Calculated properties

## lithium mercury iodide LiHgI3 (No. 36)
Boltzmann equation in r2SCAN+rVV10 results
average relative linewidth ⟨Γ/ω⟩ at 300 K from the r2SCAN phonon Boltzmann equation: 18.76 %

## MgAg2GeO4 (No. 82)
Boltzmann equation in r2SCAN results
average relative linewidth ⟨Γ/ω⟩ at 300 K from the r2SCAN phonon Boltzmann equation: 11.15 %

## Bi2AgSe3Cl (No. 12), temperature: 300
Boltzmann equation in r2SCAN+rVV10 results
average relative linewidth ⟨Γ/ω⟩ at 300 K from the r2SCAN phonon Boltzmann equation: 8.74 %

## CuAg2AsSe4 (No. 82)
Boltzmann equation in r2SCAN results
average relative linewidth ⟨Γ/ω⟩ at 300 K from the r2SCAN phonon Boltzmann equation: 11.06 %